DFT results

When double-layer Sb2Te3 is calculated with r²SCAN+rVV10, the out-of-plane interlayer stiffness is 35.1 GPa/nm, the interlayer shear stiffness is 17.4 GPa/nm and the vertical distance between the layers' facing surface atoms is 2.99 angstrom.
We ran r²SCAN+rVV10 on double-layer NiTe2 and found that its out-of-plane interlayer stiffness is 94.1 GPa/nm, its interlayer shear stiffness is 12.7 GPa/nm and its vertical distance between the layers' facing surface atoms is 2.77 angstrom.